Calculated properties

Calculations on Al3Y2GaN6 (No. 187) with LDA yield a hole mass (harmonic mean over directions) of 1.509 m_e. With PBEsol, we obtain for Zr2TaNb5S12 (No. 1) (remark: doubtful: the gap is so narrow that the bands may be inverted) a hole mass (harmonic mean over directions) of 2.419 m_e.